First-principles data

| Compound | Case | Method | Remark | Result |
|---|---|---|---|---|
| amorphous In-Zn mixed oxide with a molar In-to-Zn ratio of 1:1 | O atom (bonded to 2 In and 1 Zn at 1.92 to 2.13 Å), quenched, defect-free, sample ID 7 | LAK on r²SCAN geometries | such values missed their lab check; a learned potential made the glass | ¹⁷O NMR quadrupolar coupling parameter C_Q 4.86 MHz |
| amorphous In-Ga mixed oxide with a molar In-to-Ga ratio of 1:2 | O atom (neighbours Ga at 1.85 Å (which has 4 O), In at 2.17 Å (6 O), Ga at 2.21 Å (5 O), In at 2.28 Å (6 O); 3.78 Å from the defect) at an O vacancy holding one H (charge +1; as H on metal; the missing O was bonded to 3 Ga; nearest metals Ga at 1.9 Å, Ga at 2.3 Å, Ga at 2.7 Å, Ga at 2.9 Å and Ga at 2.9 Å) | LAK on r²SCAN geometries | such values missed their lab check; a learned potential made the glass; the sign means little, as η is near 1 | ¹⁷O NMR quadrupolar coupling parameter C_Q -2.01 MHz; EFG asymmetry parameter η 0.93 |
| non-crystalline In–Ga–Zn oxide with [In]:[Ga]:[Zn] = 1:4:1 | O atom (bonded to 3 Ga; 3.84 Å from the defect) at interstitial H (charge -1; as H on metal; nearest metals In at 1.7 Å, Ga at 2.6 Å, In at 2.7 Å, Ga at 2.8 Å and Zn at 2.8 Å) | r²SCAN | such values missed their lab check; a learned potential made the glass; usually not the lowest form at this charge | ¹⁷O NMR quadrupolar coupling parameter C_Q 5.76 MHz; EFG asymmetry parameter η 0.36 |
| amorphous Ga-Zn mixed oxide with a molar Ga-to-Zn ratio of 2:1 | O atom (bonded to 2 Ga and 1 Zn at 1.80 to 1.99 Å) (the higher in coupling of 2 such), quenched, defect-free, sample ID 3 | r²SCAN with semicore states | such values missed their lab check; a learned potential made the glass | ¹⁷O NMR quadrupolar coupling parameter C_Q 5.78 MHz |
| amorphous In-Zn oxide (In:Zn = 5:1) | O atom (bonded to 3 In and 1 Zn; 3.46 Å from the defect) at interstitial H (charge -1; as H on metal; nearest metals In at 1.9 Å, In at 2.0 Å, Zn at 2.7 Å, In at 3.2 Å and In at 3.4 Å) | LAK on r²SCAN geometries | such values missed their lab check; a learned potential made the glass; usually not the lowest form at this charge | ¹⁷O NMR quadrupolar coupling parameter C_Q 2.86 MHz |
| amorphous In-Zn oxide (In:Zn = 1:5) | O atom (bonded to 1 In and 3 Zn at 1.96 to 2.25 Å), defect-free, quenched sample 4 | LAK on r²SCAN geometries | such values missed their lab check; a learned potential made the glass | ¹⁷O NMR quadrupolar coupling parameter C_Q -1.70 MHz |
| non-crystalline In–Ga–Zn oxide with [In]:[Ga]:[Zn] = 1:1:2 | O atom (bonded to 2 In and 1 Ga; 2.85 Å from the defect) at an O vacancy with one H 3.4 Å away (charge -1; as H on metal; the missing O was bonded to 1 Ga and 3 Zn; the metals nearest to the vacant site are Zn at 1.5 Å, Ga at 1.6 Å, Zn at 2.8 Å, Zn at 3.3 Å and Zn at 3.4 Å) | LAK on r²SCAN geometries | such values missed their lab check; a learned potential made the glass; metals trap two of the electrons, and in HSE06 such forms are almost never as stable as charge +1 | ¹⁷O NMR quadrupolar coupling parameter C_Q 4.44 MHz |
| amorphous Ga-Zn mixed oxide with a molar Ga-to-Zn ratio of 5:1 | O atom (bonded to 2 Ga and 1 Zn; 3.57 Å from the defect) at interstitial H (charge -1; as a hydroxyl; nearest metals Ga at 2.3 Å, Ga at 2.4 Å, Ga at 2.4 Å, Zn at 2.7 Å and Ga at 3.1 Å) | r²SCAN | such values missed their lab check; a learned potential made the glass; metals trap two of the electrons; includes a lasting rearrangement of the glass | ¹⁷O NMR quadrupolar coupling parameter C_Q 6.17 MHz; EFG asymmetry parameter η 0.21 |